{"compound": "trigonal PdPtSbBi", "space_group": "P3m1, No. 156", "method": "MS2", "remark": "doubtful: it includes the strain energy of another functional's geometry", "ΔHf [eV atom⁻¹]": -0.4}